bare (0001)-oriented cobalt surface, P atom (bonded to 3 H, and to 2 Co of the surface) of intact adsorbed PH3, coverage 1.19 per nm² by RPBE ΔSCF on r2SCAN+rVV10 geometries (remark: not checked against measurements; at best metastable, as a reacted form is lower) -> XPS chemical shift of P 2p3/2 vs. P bonded to 3 H in PH₃(g) (adsorbate-free surface work function added) -1.95 eV